Relaxed structures from a DFT study of the reaction O-Ge(OMe)3* + H2O → O-Ge(OH)(OMe)2* + MeOH (co-reactant's ligand exchange; following O-H* + Ge(OMe)4 → O-Ge(OMe)3* + MeOH; the grafted Ge is bonded to one O of the surface) on α-cristobalite SiO2(101) with 4.9 single silanols per nm²

They can include metastable forms, forms that only their symmetry keeps from distorting, and reference structures, such as a clean host or a free molecule. Many lattices were held, and may come from another functional. Learned potentials proposed many of the starting structures, and made any amorphous part.

A slab (3 C, 1 Ge, 24 H, 67 O and 32 Si atoms), relaxed in r2SCAN+rVV10 with the first 40 atoms held:
127
Lattice="12.8567 0 0 -2.0524 12.6918 0 0 0 25" pbc="T T F"
H 7.08 2.814 6
H 3.353 5.987 6
H -0.375 9.16 6
H 8.755 12.333 6
H 1.73 0.184 6.474
H 10.859 3.357 6.474
H 7.132 6.53 6.474
H 3.405 9.703 6.474
O 5.86 1.102 7.332
O 2.133 4.275 7.332
O 11.262 7.448 7.332
O 7.535 10.621 7.332
Si 6.589 2.542 7.355
Si 2.862 5.715 7.355
Si -0.866 8.888 7.355
Si 8.264 12.061 7.355
Si 2.254 0.295 7.843
O 9.267 0.518 7.774
Si 11.383 3.467 7.843
O 5.539 3.691 7.774
Si 7.656 6.64 7.843
O 1.812 6.864 7.774
Si 3.929 9.813 7.843
O 10.941 10.037 7.774
O 0 2.816 7.898
O 9.129 5.989 7.898
O 5.402 9.162 7.898
O 1.675 12.335 7.898
Si 5.232 0.017 8.345
O 2.383 1.84 8.29
Si 1.505 3.19 8.345
O 11.512 5.013 8.29
Si 10.634 6.363 8.345
O 7.785 8.186 8.29
Si 6.907 9.536 8.345
O 4.058 11.358 8.29
O 7.806 2.577 8.414
O 4.078 5.75 8.414
O 0.351 8.923 8.414
O 9.481 12.096 8.414
Si 10.771 11.237 8.845
Si 9.11 1.721 8.852
O 10.409 2.68 8.863
Si 5.378 4.89 8.853
O 6.68 5.848 8.866
Si 1.651 8.066 8.854
O 2.954 9.021 8.867
O -0.772 12.182 8.87
O 5.253 0.627 9.846
O 1.536 3.834 9.82
O 10.684 7.009 9.82
O 6.918 10.172 9.829
O 5.19 4.298 10.345
O 10.475 10.656 10.321
O 8.959 1.149 10.354
O 1.466 7.498 10.359
O 0.164 2.094 11.231
O 9.232 5.31 11.19
Si 4.625 0.36 11.311
Si 0.898 3.539 11.266
Si 10.013 6.727 11.252
O 5.504 8.499 11.267
Si 6.286 9.92 11.29
O 1.778 11.635 11.257
O -0.157 4.713 11.619
O 8.981 7.915 11.599
O 3.607 1.56 11.684
O 5.279 11.119 11.668
Si 11.044 10.8 11.824
Si 9.45 1.362 11.885
Si 5.689 4.499 11.874
Si 1.942 7.668 11.898
O -0.346 10.127 11.858
O 10.92 0.745 12.144
O 7.17 3.895 12.098
O 3.422 7.076 12.133
O 5.802 6.065 12.243
O 9.572 2.929 12.266
Si 8.71 4.29 12.344
O 2.017 9.225 12.346
Si 1.137 10.578 12.299
O -1.641 12.347 12.256
O 5.776 0.341 12.444
Si 12.483 1.065 12.373
O 2.07 3.592 12.373
O 11.169 6.728 12.385
Si 4.973 7.444 12.383
O 7.473 9.921 12.389
Si -0.375 5.854 12.748
O 8.384 0.609 12.824
Si 3.376 2.727 12.791
O 4.664 3.708 12.842
O 0.904 6.844 12.832
Si 8.769 9.032 12.753
O 10.06 10.009 12.84
Si 5.101 12.253 12.822
O 1.061 11.288 13.747
O -0.103 1.739 13.835
O 8.914 5.018 13.795
O 5.164 8.076 13.867
H 0.829 1.771 14.109
H 6.073 8.255 14.148
O 2.971 2.122 14.236
H 9.814 4.968 14.15
O -0.725 5.153 14.178
H 8.672 7.364 14.235
O 8.441 8.3 14.17
H -0.365 4.271 14.331
O 5.061 11.643 14.31
H 4.467 10.921 14.573
H 3.522 1.442 14.684
H 2.221 8.319 15.023
H -1.273 10.612 15.257
Ge 1.69 11.232 15.366
O 4.278 0.201 15.591
O 3.065 10.164 15.576
C 2.781 8.772 15.847
H 3.742 8.271 15.933
H -1.017 12.197 16.032
C -0.919 11.114 16.162
H 6.144 0.072 16.507
O 0.433 10.737 16.473
C 5.164 0.525 16.675
H 5.264 1.611 16.688
H 2.211 8.676 16.774
H -1.533 10.802 17.008
H 4.752 0.193 17.632

A slab (3 C, 1 Ge, 24 H, 67 O and 32 Si atoms), relaxed in r2SCAN+rVV10 with the first 40 atoms held:
127
Lattice="12.8567 0 0 -2.0524 12.6918 0 0 0 25" pbc="T T F"
H 7.08 2.814 6
H 3.353 5.987 6
H -0.375 9.16 6
H 8.755 12.333 6
H 1.73 0.184 6.474
H 10.859 3.357 6.474
H 7.132 6.53 6.474
H 3.405 9.703 6.474
O 5.86 1.102 7.332
O 2.133 4.275 7.332
O 11.262 7.448 7.332
O 7.535 10.621 7.332
Si 6.589 2.542 7.355
Si 2.862 5.715 7.355
Si -0.866 8.888 7.355
Si 8.264 12.061 7.355
Si 2.254 0.295 7.843
O 9.267 0.518 7.774
Si 11.383 3.467 7.843
O 5.539 3.691 7.774
Si 7.656 6.64 7.843
O 1.812 6.864 7.774
Si 3.929 9.813 7.843
O 10.941 10.037 7.774
O 0 2.816 7.898
O 9.129 5.989 7.898
O 5.402 9.162 7.898
O 1.675 12.335 7.898
Si 5.232 0.017 8.345
O 2.383 1.84 8.29
Si 1.505 3.19 8.345
O 11.512 5.013 8.29
Si 10.634 6.363 8.345
O 7.785 8.186 8.29
Si 6.907 9.536 8.345
O 4.058 11.358 8.29
O 7.806 2.577 8.414
O 4.078 5.75 8.414
O 0.351 8.923 8.414
O 9.481 12.096 8.414
Si 9.11 1.722 8.847
Si 5.379 4.891 8.849
Si 10.774 11.237 8.849
O 10.409 2.68 8.865
O 6.68 5.849 8.866
Si 1.651 8.067 8.859
O 2.956 9.02 8.865
O -0.773 12.186 8.868
O 5.244 0.639 9.837
O 1.543 3.832 9.822
O 10.676 7.01 9.82
O 6.909 10.168 9.832
O 8.947 1.145 10.347
O 5.202 4.285 10.337
O 10.503 10.659 10.33
O 1.467 7.518 10.371
O 0.134 2.12 11.224
O 9.194 5.346 11.202
Si 4.602 0.385 11.297
Si 0.886 3.554 11.264
Si 9.999 6.752 11.254
O 5.487 8.53 11.311
Si 6.286 9.937 11.301
O 1.793 11.647 11.282
O -0.157 4.742 11.6
O 8.982 7.954 11.595
O 3.584 1.589 11.656
O 5.292 11.155 11.672
Si 11.068 10.821 11.838
Si 9.456 1.382 11.866
Si 5.687 4.507 11.865
Si 1.936 7.692 11.915
O -0.321 10.165 11.906
O 10.913 0.75 12.128
O 7.161 3.894 12.127
O 3.412 7.078 12.142
O 9.578 2.952 12.226
O 5.801 6.076 12.21
O -1.637 12.377 12.245
Si 8.705 4.303 12.346
O 5.786 0.431 12.406
Si 12.474 1.081 12.366
O 2.041 3.588 12.394
O 11.152 6.737 12.389
Si 4.961 7.443 12.398
O 2.031 9.24 12.375
O 7.474 9.958 12.396
Si 1.163 10.611 12.37
Si -0.384 5.87 12.741
O 8.385 0.65 12.828
Si 3.364 2.738 12.782
O 4.648 3.729 12.829
O 0.889 6.863 12.837
Si 8.774 9.069 12.754
O 10.064 10.039 12.842
Si 5.087 12.316 12.774
O -0.136 1.762 13.827
O 8.925 4.987 13.814
O 1.117 11.353 13.794
O 5.158 8.016 13.905
H 9.839 4.96 14.137
H 0.766 1.687 14.174
O 3.029 2.112 14.237
O -0.739 5.145 14.159
H 6.065 8.208 14.182
O 8.424 8.333 14.165
O 4.928 11.66 14.249
H -0.368 4.266 14.303
H 8.725 7.421 14.269
H 6.579 2.183 14.441
H 1.635 11.096 14.586
H 3.684 1.523 14.658
H 3.618 9.213 15.217
C 6.093 2.131 15.42
O 5.234 0.972 15.509
H 5.456 3.007 15.541
Ge 4.006 12.11 15.655
O 2.684 10.969 15.912
C 3.055 9.581 16.078
H 6.852 2.117 16.207
H 2.124 9.021 16.174
H 3.649 9.451 16.987
O 5.139 12.09 16.987
H 6.197 0.654 18.345
C 4.602 12.352 18.289
H 3.854 11.603 18.573
H 5.436 12.305 18.99

A slab (3 C, 1 Ge, 24 H, 67 O and 32 Si atoms), relaxed in r2SCAN+rVV10 with the first 40 atoms held:
127
Lattice="12.8567 0 0 -2.0524 12.6918 0 0 0 25" pbc="T T F"
H 7.08 2.814 6
H 3.353 5.987 6
H -0.375 9.16 6
H 8.755 12.333 6
H 1.73 0.184 6.474
H 10.859 3.357 6.474
H 7.132 6.53 6.474
H 3.405 9.703 6.474
O 5.86 1.102 7.332
O 2.133 4.275 7.332
O 11.262 7.448 7.332
O 7.535 10.621 7.332
Si 6.589 2.542 7.355
Si 2.862 5.715 7.355
Si -0.866 8.888 7.355
Si 8.264 12.061 7.355
Si 2.254 0.294 7.843
O 9.266 0.518 7.774
Si 11.383 3.467 7.843
O 5.539 3.691 7.774
Si 7.656 6.64 7.843
O 1.812 6.864 7.774
Si 3.929 9.813 7.843
O 10.942 10.037 7.774
O 0 2.816 7.898
O 9.129 5.989 7.898
O 5.402 9.162 7.898
O 1.675 12.335 7.898
Si 5.232 0.017 8.345
O 2.383 1.84 8.29
Si 1.505 3.19 8.345
O 11.512 5.013 8.29
Si 10.634 6.363 8.345
O 7.785 8.186 8.29
Si 6.907 9.536 8.345
O 4.058 11.358 8.29
O 7.806 2.577 8.414
O 4.078 5.75 8.414
O 0.351 8.923 8.414
O 9.48 12.096 8.414
Si 10.771 11.237 8.845
Si 9.111 1.721 8.852
O 10.409 2.68 8.864
Si 5.378 4.891 8.853
O 6.68 5.848 8.866
Si 1.651 8.066 8.855
O 2.954 9.021 8.867
O -0.773 12.183 8.87
O 5.252 0.628 9.846
O 1.535 3.838 9.818
O 10.684 7.012 9.818
O 6.918 10.174 9.828
O 5.191 4.297 10.346
O 10.478 10.658 10.323
O 8.96 1.15 10.354
O 1.467 7.505 10.363
O 0.165 2.102 11.233
O 9.228 5.32 11.19
Si 4.624 0.366 11.312
Si 0.897 3.548 11.264
Si 10.012 6.735 11.251
O 5.497 8.508 11.27
Si 6.283 9.927 11.289
O 1.776 11.641 11.263
O -0.158 4.721 11.617
O 8.982 7.926 11.595
O 3.608 1.569 11.685
O 5.28 11.131 11.665
Si 11.042 10.806 11.827
Si 9.451 1.37 11.883
Si 5.69 4.505 11.874
Si 1.94 7.675 11.903
O -0.348 10.135 11.871
O 10.921 0.754 12.144
O 7.171 3.901 12.1
O 3.42 7.085 12.141
O 5.8 6.072 12.236
O 9.574 2.938 12.259
Si 8.711 4.297 12.343
Si 1.136 10.587 12.309
O -1.643 12.354 12.256
O 5.776 0.348 12.445
Si 12.484 1.073 12.375
O 2.071 3.603 12.369
O 11.168 6.736 12.385
Si 4.972 7.45 12.385
O 2.014 9.231 12.357
O 7.47 9.93 12.388
Si -0.378 5.86 12.747
O 8.384 0.622 12.824
Si 3.375 2.736 12.79
O 4.665 3.716 12.844
O 0.901 6.849 12.836
Si 8.765 9.04 12.751
O 10.056 10.018 12.842
Si 5.103 12.264 12.821
O -0.101 1.745 13.837
O 8.919 5.022 13.795
O 1.063 11.304 13.755
O 5.172 8.076 13.871
H 0.831 1.776 14.111
H 9.822 4.974 14.145
H 6.083 8.247 14.15
O 2.966 2.134 14.235
O -0.732 5.157 14.175
H 8.674 7.37 14.233
O 8.431 8.303 14.164
H -0.365 4.279 14.332
O 5.07 11.653 14.308
H 4.465 10.943 14.584
H 3.528 1.469 14.691
H 2.329 8.327 15.021
H -1.247 10.868 15.284
Ge 1.706 11.27 15.368
O 4.298 0.24 15.587
O 3.085 10.206 15.572
C 2.826 8.815 15.864
H 3.794 8.344 16.018
C -0.877 11.219 16.252
H -0.949 12.312 16.289
H 6.199 0.149 16.436
O 0.467 10.774 16.494
C 5.21 0.556 16.655
H 5.265 1.644 16.707
H 2.208 8.724 16.76
H -1.495 10.796 17.044
H 4.844 0.171 17.611

A slab (3 C, 1 Ge, 24 H, 67 O and 32 Si atoms), relaxed in r2SCAN+rVV10 with the first 40 atoms held:
127
Lattice="12.8567 0 0 -2.0524 12.6918 0 0 0 25" pbc="T T F"
H 7.08 2.814 6
H 3.353 5.987 6
H -0.375 9.16 6
H 8.755 12.333 6
H 1.73 0.184 6.474
H 10.859 3.357 6.474
H 7.132 6.53 6.474
H 3.405 9.703 6.474
O 5.86 1.102 7.332
O 2.133 4.275 7.332
O 11.262 7.448 7.332
O 7.535 10.621 7.332
Si 6.589 2.542 7.355
Si 2.862 5.715 7.355
Si -0.866 8.888 7.355
Si 8.264 12.061 7.355
Si 2.254 0.295 7.843
O 9.267 0.518 7.774
Si 11.383 3.467 7.843
O 5.539 3.691 7.774
Si 7.656 6.64 7.843
O 1.812 6.864 7.774
Si 3.929 9.813 7.843
O 10.941 10.037 7.774
O 0 2.816 7.898
O 9.129 5.989 7.898
O 5.402 9.162 7.898
O 1.675 12.335 7.898
Si 5.232 0.017 8.345
O 2.383 1.84 8.29
Si 1.505 3.19 8.345
O 11.512 5.013 8.29
Si 10.634 6.363 8.345
O 7.785 8.186 8.29
Si 6.907 9.536 8.345
O 4.058 11.358 8.29
O 7.806 2.577 8.414
O 4.078 5.75 8.414
O 0.351 8.923 8.414
O 9.481 12.096 8.414
Si 9.109 1.721 8.848
Si 5.38 4.891 8.849
Si 10.775 11.237 8.849
O 10.408 2.679 8.865
O 6.679 5.85 8.866
Si 1.652 8.067 8.859
O 2.957 9.02 8.866
O -0.773 12.187 8.868
O 5.237 0.645 9.833
O 1.541 3.831 9.824
O 10.669 7.013 9.819
O 6.915 10.169 9.83
O 8.946 1.146 10.349
O 5.203 4.284 10.336
O 10.511 10.657 10.331
O 1.47 7.518 10.37
O 0.123 2.136 11.237
O 9.19 5.356 11.211
Si 4.593 0.403 11.293
Si 0.884 3.567 11.268
Si 9.992 6.762 11.255
O 5.475 8.547 11.309
Si 6.277 9.952 11.293
O 1.78 11.667 11.291
O 3.578 1.61 11.646
O -0.153 4.762 11.598
O 8.976 7.966 11.6
O 5.287 11.18 11.636
Si 11.069 10.83 11.84
Si 9.451 1.386 11.869
Si 5.686 4.515 11.864
Si 1.938 7.702 11.914
O -0.322 10.175 11.929
O 10.908 0.754 12.138
O 7.159 3.903 12.135
O 3.411 7.086 12.148
O 9.573 2.956 12.226
O 5.802 6.088 12.195
O -1.638 12.388 12.237
O 5.785 0.459 12.392
Si 12.469 1.089 12.372
O 2.037 3.601 12.401
Si 8.703 4.309 12.353
O 11.149 6.754 12.388
Si 4.961 7.452 12.395
O 2.037 9.253 12.362
O 7.462 9.975 12.394
Si 1.168 10.622 12.379
Si -0.385 5.889 12.74
O 8.382 0.651 12.833
Si 3.362 2.75 12.783
O 4.643 3.746 12.831
O 0.886 6.883 12.839
Si 8.763 9.087 12.751
O 10.054 10.056 12.842
Si 5.074 12.325 12.754
O -0.14 1.754 13.84
O 8.929 4.986 13.822
O 1.145 11.352 13.81
O 5.175 8.019 13.903
H 9.844 4.963 14.141
H 0.765 1.687 14.181
O 3.034 2.112 14.233
O -0.748 5.167 14.158
H 6.09 8.184 14.17
O 8.404 8.363 14.167
O 4.898 11.635 14.207
H -0.348 4.305 14.326
H 8.736 7.466 14.298
H 6.62 2.19 14.528
H 3.689 1.518 14.649
H 1.656 11.071 14.598
H 3.677 9.172 15.342
O 5.242 0.944 15.51
C 6.087 2.114 15.483
H 5.433 2.98 15.587
Ge 4.02 12.091 15.653
O 2.711 10.949 15.93
H 6.957 12.581 16.009
C 3.094 9.576 16.173
H 6.802 2.096 16.31
H 2.168 9.009 16.278
H 6.702 10.844 16.283
C 6.546 11.842 16.703
O 5.158 12.086 16.979
H 3.664 9.504 17.103
H 7.068 11.917 17.658

A slab (3 C, 1 Ge, 26 H, 68 O and 32 Si atoms), relaxed in r2SCAN+rVV10 with the first 40 atoms held:
130
Lattice="12.8567 0 0 -2.0524 12.6918 0 0 0 25" pbc="T T F"
H 7.08 2.814 6
H 3.353 5.987 6
H -0.375 9.16 6
H 8.755 12.333 6
H 1.73 0.184 6.474
H 10.859 3.357 6.474
H 7.132 6.53 6.474
H 3.405 9.703 6.474
O 5.86 1.102 7.332
O 2.133 4.275 7.332
O 11.262 7.448 7.332
O 7.535 10.621 7.332
Si 6.589 2.542 7.355
Si 2.862 5.715 7.355
Si -0.866 8.888 7.355
Si 8.264 12.061 7.355
Si 2.254 0.294 7.843
O 9.266 0.518 7.774
Si 11.383 3.467 7.843
O 5.539 3.691 7.774
Si 7.656 6.64 7.843
O 1.812 6.864 7.774
Si 3.929 9.813 7.843
O 10.942 10.037 7.774
O 0 2.816 7.898
O 9.129 5.989 7.898
O 5.402 9.162 7.898
O 1.675 12.335 7.898
Si 5.232 0.017 8.345
O 2.383 1.84 8.29
Si 1.505 3.19 8.345
O 11.512 5.013 8.29
Si 10.634 6.363 8.345
O 7.785 8.186 8.29
Si 6.907 9.536 8.345
O 4.058 11.358 8.29
O 7.806 2.577 8.414
O 4.078 5.75 8.414
O 0.351 8.923 8.414
O 9.48 12.096 8.414
Si 9.11 1.722 8.848
Si 1.641 8.064 8.844
O 10.409 2.679 8.865
Si 5.379 4.891 8.855
O 6.679 5.852 8.867
O 2.955 9.008 8.871
Si 10.785 11.238 8.855
O -0.773 12.197 8.866
O 5.25 0.635 9.832
O 1.561 3.842 9.818
O 10.664 7.021 9.819
O 6.895 10.145 9.85
O 8.948 1.145 10.345
O 1.338 7.477 10.316
O 5.209 4.306 10.353
O 10.627 10.665 10.36
O 0.168 2.109 11.198
O 9.222 5.345 11.212
Si 4.649 0.374 11.304
Si 0.911 3.546 11.257
Si 10.024 6.75 11.268
Si 6.29 9.929 11.335
O 1.869 11.62 11.34
O 5.483 8.523 11.364
O 3.589 1.551 11.64
O -0.152 4.711 11.603
O 9.015 7.944 11.663
O 5.305 11.142 11.739
O 3.393 6.924 11.82
Si 1.925 7.596 11.812
Si 9.471 1.378 11.86
Si 5.699 4.495 11.886
Si -1.702 10.853 11.885
O 10.938 0.746 12.093
O 7.183 3.904 12.12
O -0.232 10.227 12.106
O 9.6 2.948 12.224
O 5.791 6.061 12.285
Si 4.859 7.376 12.323
O 2.12 9.134 12.267
O -1.589 12.414 12.286
O 5.843 0.487 12.38
Si 12.487 1.1 12.353
O 2.068 3.577 12.387
Si 8.727 4.299 12.352
O 11.2 6.736 12.381
O 7.494 9.937 12.419
Si 1.324 10.54 12.43
Si -0.361 5.84 12.744
O 8.434 0.635 12.835
Si 3.381 2.705 12.759
O 4.664 3.687 12.833
O 0.937 6.806 12.826
Si 8.825 9.097 12.784
O 10.101 10.083 12.842
Si 5.103 12.338 12.829
O -0.165 1.822 13.806
O 8.949 4.986 13.817
O 4.796 7.879 13.864
O 1.56 11.109 13.926
H 9.859 4.952 14.15
H 0.734 1.768 14.163
O 3.017 2.029 14.197
O -0.722 5.119 14.161
H 4.209 8.638 14.174
H -0.409 4.212 14.273
H 8.739 7.47 14.315
O 8.577 8.42 14.252
O 4.827 11.805 14.302
H 3.49 1.226 14.444
H 2.343 10.758 14.402
H 10.206 0.103 15.016
H 5.812 8.373 14.987
O 3.751 9.76 15.235
H 7.148 9.112 15.435
H 8.611 0.604 15.593
O 6.205 8.989 15.672
Ge 5.285 10.764 15.67
H 2.373 8.344 15.779
O 7.022 11.252 15.774
C 7.399 12.622 15.79
C 3.136 8.964 16.26
H 9.883 0.181 16.766
H 3.863 8.31 16.753
H 2.671 9.606 17.009
O 4.62 11.222 17.237
H 7.562 0.205 18.1
C 5.43 11.814 18.246
H 6.438 11.389 18.269
H 4.942 11.624 19.204

A slab (3 C, 1 Ge, 26 H, 68 O and 32 Si atoms), relaxed in r2SCAN+rVV10 with the first 40 atoms held:
130
Lattice="12.8567 0 0 -2.0524 12.6918 0 0 0 25" pbc="T T F"
H 7.08 2.814 6
H 3.353 5.987 6
H -0.375 9.16 6
H 8.755 12.333 6
H 1.73 0.184 6.474
H 10.859 3.357 6.474
H 7.132 6.53 6.474
H 3.405 9.703 6.474
O 5.86 1.102 7.332
O 2.133 4.275 7.332
O 11.262 7.448 7.332
O 7.535 10.621 7.332
Si 6.589 2.542 7.355
Si 2.862 5.715 7.355
Si -0.866 8.888 7.355
Si 8.264 12.061 7.355
Si 2.254 0.294 7.843
O 9.266 0.518 7.774
Si 11.383 3.467 7.843
O 5.539 3.691 7.774
Si 7.656 6.64 7.843
O 1.812 6.864 7.774
Si 3.929 9.813 7.843
O 10.942 10.037 7.774
O 0 2.816 7.898
O 9.129 5.989 7.898
O 5.402 9.162 7.898
O 1.675 12.335 7.898
Si 5.232 0.017 8.345
O 2.383 1.84 8.29
Si 1.505 3.19 8.345
O 11.512 5.013 8.29
Si 10.634 6.363 8.345
O 7.785 8.186 8.29
Si 6.907 9.536 8.345
O 4.058 11.358 8.29
O 7.806 2.577 8.414
O 4.078 5.75 8.414
O 0.351 8.923 8.414
O 9.48 12.096 8.414
Si 9.11 1.723 8.847
Si 1.642 8.064 8.848
Si 10.78 11.239 8.85
O 10.41 2.68 8.864
Si 5.377 4.892 8.859
O 6.68 5.849 8.866
O 2.956 9.009 8.87
O -0.773 12.193 8.866
O 5.281 0.627 9.839
O 1.554 3.838 9.82
O 10.668 7.021 9.817
O 6.909 10.122 9.854
O 8.955 1.155 10.349
O 1.352 7.489 10.327
O 10.567 10.669 10.345
O 5.2 4.323 10.363
O 0.15 2.115 11.205
O 9.207 5.348 11.198
Si 4.645 0.35 11.295
Si 0.905 3.546 11.26
Si 10.014 6.751 11.258
Si 6.304 9.916 11.336
O 1.832 11.615 11.269
O 5.513 8.51 11.423
O 3.604 1.545 11.62
O -0.147 4.718 11.612
O 9.003 7.95 11.638
O 5.323 11.15 11.681
Si 1.916 7.625 11.834
Si 9.462 1.395 11.867
Si 5.676 4.505 11.904
O 3.382 6.955 11.872
Si -1.729 10.848 11.855
O -0.265 10.199 11.994
O 10.923 0.763 12.127
O 7.165 3.917 12.127
O 9.581 2.963 12.24
O 5.758 6.061 12.333
O 2.083 9.167 12.29
O -1.605 12.406 12.263
O 5.801 0.396 12.428
Si 12.481 1.097 12.358
O 2.066 3.56 12.386
Si 8.707 4.317 12.35
O 11.179 6.731 12.38
Si 4.843 7.396 12.398
O 7.506 9.955 12.426
Si 1.265 10.567 12.378
Si -0.371 5.852 12.747
O 8.4 0.656 12.826
Si 3.376 2.68 12.753
O 4.653 3.669 12.841
O 0.914 6.83 12.833
Si 8.832 9.095 12.768
O 10.106 10.074 12.841
Si 5.113 12.304 12.802
O -0.138 1.8 13.816
O 8.932 5.028 13.805
O 1.424 11.231 13.84
O 4.651 7.939 13.906
H 0.778 1.766 14.137
H 9.845 5.007 14.132
O 3.004 1.964 14.17
O -0.736 5.134 14.165
O 8.596 8.392 14.229
H 3.39 1.093 14.336
H -0.403 4.236 14.291
H 8.663 7.428 14.261
O 4.961 11.67 14.274
H 5.352 8.416 14.422
H 1.976 10.711 14.482
H 3.387 9.02 14.702
H 7.2 9.1 15.121
H 9.181 1.064 15.248
O 3.013 9.681 15.314
H 10.908 0.68 15.394
O 6.283 9.326 15.393
O 7.65 11.726 15.413
Ge 6.026 11.069 15.519
C 9.909 0.413 15.743
H 1.861 8.376 16.477
C 2.728 9.042 16.555
H 9.851 0.568 16.825
H 3.593 8.467 16.9
O 5.192 11.463 17.006
H 2.515 9.828 17.281
H 5.77 9.86 18.224
C 5.757 10.955 18.215
H 6.778 11.322 18.373
H 5.128 11.31 19.033

A slab (3 C, 1 Ge, 26 H, 68 O and 32 Si atoms), relaxed in r2SCAN+rVV10 with the first 40 atoms held:
130
Lattice="12.8567 0 0 -2.0524 12.6918 0 0 0 25" pbc="T T F"
H 7.08 2.814 6
H 3.353 5.987 6
H -0.375 9.16 6
H 8.755 12.333 6
H 1.73 0.184 6.474
H 10.859 3.357 6.474
H 7.132 6.53 6.474
H 3.405 9.703 6.474
O 5.86 1.102 7.332
O 2.133 4.275 7.332
O 11.262 7.448 7.332
O 7.535 10.621 7.332
Si 6.589 2.542 7.355
Si 2.862 5.715 7.355
Si -0.866 8.888 7.355
Si 8.264 12.061 7.355
Si 2.254 0.294 7.843
O 9.266 0.518 7.774
Si 11.383 3.467 7.843
O 5.539 3.691 7.774
Si 7.656 6.64 7.843
O 1.812 6.864 7.774
Si 3.929 9.813 7.843
O 10.942 10.037 7.774
O 0 2.816 7.898
O 9.129 5.989 7.898
O 5.402 9.162 7.898
O 1.675 12.335 7.898
Si 5.232 0.017 8.345
O 2.383 1.84 8.29
Si 1.505 3.19 8.345
O 11.512 5.013 8.29
Si 10.634 6.363 8.345
O 7.785 8.186 8.29
Si 6.907 9.536 8.345
O 4.058 11.358 8.29
O 7.806 2.577 8.414
O 4.078 5.75 8.414
O 0.351 8.923 8.414
O 9.48 12.096 8.414
Si 9.11 1.722 8.848
Si 1.641 8.064 8.844
O 10.409 2.679 8.864
Si 5.378 4.891 8.855
O 6.679 5.852 8.866
O 2.955 9.008 8.871
Si 10.785 11.238 8.856
O -0.773 12.197 8.866
O 5.251 0.634 9.832
O 1.559 3.842 9.817
O 10.666 7.023 9.818
O 6.893 10.144 9.85
O 8.95 1.148 10.346
O 1.335 7.477 10.315
O 5.208 4.306 10.352
O 10.626 10.664 10.36
O 0.168 2.109 11.199
O 9.224 5.346 11.208
Si 4.647 0.373 11.303
Si 0.91 3.547 11.257
Si 10.025 6.752 11.267
Si 6.29 9.928 11.335
O 1.866 11.619 11.336
O 5.482 8.522 11.366
O 3.588 1.551 11.638
O -0.152 4.711 11.604
O 9.015 7.946 11.659
O 5.305 11.141 11.74
O 3.391 6.923 11.814
Si 1.924 7.596 11.81
Si 9.47 1.381 11.862
Si 5.698 4.495 11.886
Si -1.704 10.851 11.885
O 10.937 0.75 12.098
O 7.183 3.906 12.118
O -0.234 10.226 12.106
O 9.6 2.951 12.227
O 5.789 6.061 12.286
Si 4.856 7.375 12.322
O 2.12 9.134 12.265
O -1.592 12.413 12.285
O 5.84 0.484 12.381
Si 12.487 1.101 12.355
O 2.068 3.578 12.386
Si 8.726 4.303 12.35
O 11.2 6.738 12.379
O 7.493 9.935 12.42
Si 1.322 10.54 12.428
Si -0.362 5.841 12.744
O 8.43 0.639 12.833
Si 3.38 2.704 12.757
O 4.665 3.684 12.832
O 0.937 6.806 12.826
Si 8.824 9.095 12.784
O 10.099 10.082 12.842
Si 5.102 12.337 12.829
O -0.161 1.821 13.807
O 8.946 4.998 13.813
O 4.786 7.874 13.864
O 1.56 11.112 13.923
H 9.854 4.96 14.15
H 0.74 1.768 14.163
O 3.013 2.029 14.195
O -0.723 5.123 14.162
O 8.576 8.41 14.249
H 4.203 8.637 14.172
H -0.407 4.217 14.278
H 8.734 7.459 14.306
O 4.831 11.805 14.304
H 3.491 1.232 14.449
H 2.343 10.762 14.4
H 10.239 0.047 14.965
H 5.802 8.353 14.995
O 3.751 9.762 15.237
H 7.141 9.086 15.44
H 8.662 0.578 15.564
O 6.198 8.966 15.68
Ge 5.293 10.754 15.663
O 7.039 11.218 15.741
C 7.44 12.581 15.749
H 2.369 8.351 15.785
C 3.139 8.964 16.262
H 9.942 0.134 16.719
H 3.866 8.303 16.746
H 2.685 9.604 17.019
O 4.651 11.221 17.237
H 7.633 0.19 18.086
H 6.484 11.357 18.246
C 5.484 11.8 18.234
H 5.005 11.62 19.2
